The reaction OH* + HCOOH → O2CH* + H2O (surface group's replacement) on hydroxylated wurtzite ZnO(0001), with 5.6 bridging OH per nm² (1.08 nm² cell) was studied in HSE06-D3(BJ)//r2SCAN+rVV10 (remark: not checked against measurements; the polar slab has an unscreened field), where its energy of the separated products relative to the separated reactants, at the best site found equals -1.13 eV.
(100) cleavage with Au replacing Mo atoms at the fracture plane in molybdenum (Im3̄m) (2.52 Au atoms/nm² (1 per 4 primitive surface cells), charge-neutral supercell, cleaved between atomic layers 1.58 Å apart) was studied in r2SCAN meta-GGA (remark: not checked against measurements; r2SCAN probably overstates the clean faces' magnetism), where its change in rigid work of separation per Au atom relative to the pure crystal equals -2.89 eV, its ideal cleavage strength (rigid separation) equals 36.8 GPa and its relative change in maximum cleavage stress compared with the pristine crystal equals -14.3 %.
aqueous-phase scission of the cadmium–selenium bond in Cd(OH)(H₂O)₂-SeH (a molecular model for CdSe) by HF (3 added explicit waters, c(etchant) = 1 mol/L, via initial addition of the new group to the metal) was studied in ωB97M-V/C-PCM//B3LYP-D4 (remark: this method missed its lab check; includes the metal's uptake of water; the metal may hold too few waters), where its G_rel of the reactant complex (RC) at 25 °C, with the infinitely separated reactants set to zero equals -54.9 kJ/mol, its ΔG‡(TS1) vs. separated reactants (Cd–F formation, 25 °C) equals -39.2 kJ/mol, its G(intermediate) − G(separated reactants) at 25 °C (bond intact, new non-aqua ligand on the metal) equals -50.3 kJ/mol, its free-energy barrier height of TS2 vs. free reactants (Cd–O made, Cd–Se broken), 25 °C equals 9.4 kJ/mol and its Gibbs free energy change from the separated reactants to the product complex at 25 °C equals 2.7 kJ/mol.
O₃ on Ru(101̄5) precovered with 1.8 ethylbenzene molecules per nm² (1.69 nm² cell, PhEt: ethylbenzene) was studied in rev-vdW-DF2 (remark: this method missed its lab check on clean surfaces; includes a transfer of charge that depends on the cell, and is probably overstated; an adsorbed state may be short-lived; only a state on top of the layer, and a chemisorbed one may have been missed; it may split as it lands), where its adsorbate binding energy (negative = attractive) equals -1.09 eV.
Ga on Si's site next to interstitial O in 4H-SiC (P63mc) (4H polytype, charge +1, on the Si site with 4 C at 1.88 to 1.89 Å and the C site with 4 Si at 1.88 to 1.90 Å, atom: Ga with 3 C at 1.93 to 1.97 Å and 1 O at 2.08 Å, part of the defect) was studied in r2SCAN meta-GGA, where its ground-state Bader charge of Ga equals 1.30 e.
Within rev-vdW-DF2, SiHCl₂ on the Si-terminated RhSi(011) surface (MnP type, axes b < a < c) with a precoverage of 12.6 Si per nm² (1.58 nm² surface supercell) (remark: the search may have missed a lower arrangement of the layer) is found to have a shortest Si_ads–Si_surf distance of 2.35 Å, a length of the Cl–Si bond in the adsorbed state of 2.08 Å and a length of the Si–H bond in the adsorbed state of 1.49 Å.
Within r2SCAN+rVV10 on r2SCAN geometries, an additional cobalt atom in the amorphous GeO₂ matrix (EF − E_VBM = Eg/2) (remark: not checked against measurements; a learned potential made the glass) is found to have a preferred charge state of 2 e.
Within LAK on r2SCAN geometries, a Ga atom (bonded to 5 O; 3.81 Å from the defect) at an O vacancy with one H 2.4 Å away (charge -1; as H on metal; the missing O was bonded to 3 Ga; the metals nearest to the vacant site are Ga at 1.5 Å, Ga at 1.7 Å, Ga at 2.1 Å, Ga at 3.1 Å and Zn at 3.4 Å) in amorphous ternary oxide containing gallium and zinc in a mole ratio of 5 to 1 (remark: such values missed their lab check; a learned potential made the glass; metals trap two of the electrons) is found to have a C_Q(⁷¹Ga) of -19.6 MHz.